- Ba2AgC12Bi2 [Pmma]: r²SCAN+rVV10 volume 18.2 Å³ per atom
- tetragonal BaLa2ZnSe5 [I4/mcm, #140]: r²SCAN+rVV10 density 5.99 g/cm³, energy above competing phases 1 meV/atom, cohesive energy 4.91 eV/atom
- hexagonal Li3Ca2Rh9As7 [P-6, #174]: r²SCAN+rVV10 formation energy -0.77 eV per atom
- monoclinic Zn2Be3Te5 (1 0 0) [P2_1, #4]: r²SCAN surface energy 0.34 J/m²